With r2SCAN+rVV10, we obtain for C2O2N2Br2 (space group P212121) an average partial charge on carbon by Bader partitioning of 0.58 e, an average partial charge on oxygen by Bader partitioning of -0.41 e, an average partial charge on nitrogen by Bader partitioning of -0.28 e and an average partial charge on bromine by Bader partitioning of 0.12 e.
With r2SCAN, we obtain for V6Mo5Co (space group Immm, no. 71) an average partial charge on vanadium by Bader partitioning of 0.70 e, an average partial charge on molybdenum by Bader partitioning of -0.65 e and an average partial charge on cobalt by Bader partitioning of -0.94 e.